r2SCAN run on ZrTh2O6 (space group C2/c, #15), (31-1) surface plane finished: specific surface energy = 1.02 J/m2
r2SCAN run on Cu3Pt6H (space group Pmmn, #59), (021) surface plane finished: work function φ = 5.35 eV